Simulation summary

TaSn2(0001) surface in P6_222, 7.4 Å film | r²SCAN | γ_surf: 1.3 J/m^2
O1-nickel dioxide in P-3m1 | PBEsol+DMFT | maximum dynamically screened moment of a d shell in the paramagnetic state: 0.025 μB | largest equal-time local magnetic moment of any d shell: 1.196 μB
Au2In2SnBi in R3m, (11-20) surface, 4.6 Å film | r²SCAN | γ_surf: 0.5 J/m^2
TiPt12In3 in P4/mmm, V_Pt (q = 0) center (site 3 of 5), 32-atom cell, from the pure elements | OFR2 (remark: doubtful: it includes the strain energy of another functional's geometry) | E_form: 1.4 eV
TaW7 in P4/mmm, Pb_Ta center, 1 in 4 | HSE | substitutional energy: 3.9 eV
In4AlAs3Sb2 in Cm, (010) surface, 4.4 Å film | LDA | CBM depth below vacuum: 3.8 eV
Ti5Pd3 in P4/mmm, Pd_Ti (q = 0) center (site 2 of 3), 32-atom cell | GGA-PBEsol | D(E) averaged from about 0.4 eV below to about 0.4 eV above EF: 1.048 states/eV per atom
Ru9Ir in P-6m2, Au_Ru center (site 3 of 5), 11.1% Au | WC (remark: doubtful: the average over energy may be far from the value at the Fermi level itself, and can even change the other way) | D(E) averaged from about 0.4 eV below to about 0.4 eV above EF: 0.859 states/eV per atom
Nb3B2 in P4/mbm | LDA | D(E) averaged from about 0.4 eV below to about 0.4 eV above EF: 0.320 states/eV per atom
NiAu4 in I4/m | MACE-MPA-0 (machine-learned potential) | modulus of rigidity (Hill average): 26.59 GPa | aggregate Young's modulus Y (VRH): 75.07 GPa | single-crystal elastic constant C11: 170.2 GPa | single-crystal elastic constant C12: 115.8 GPa | single-crystal elastic constant C13: 136.8 GPa | single-crystal elastic constant C33: 159.4 GPa
Sc4S5Se in C2/m | N12-SX | calculated energy band gap: 1.0 eV
Pb8S5SeTe2 in P2/m, V_S (q = 0) center (site 3 of 3), 32-atom cell, from the pure elements | PET-OMAD-S (machine-learned potential) | E_form: 2.2 eV